rev-vdW-DF2 predicts that SiH2Cl on IrSi(011) (axes b < a < c), Si termination, precovered with 5.1 F per nm² (1.57 nm² cell) has a closest Si(ads)–Ir(surf) contact of 2.38 Å, a closest Cl(ads)–Ir(surf) contact of 2.74 Å, a longest Si–H bond in the adsorbed species of 1.49 Å and a Si–Cl bond length in the adsorbate of 2.13 Å.
rev-vdW-DF2 predicts that SiF3 on Ir(100) has a closest Si(ads)–Ir(surf) contact of 2.34 Å and a F–Si bond length in the adsorbate of 1.60 Å.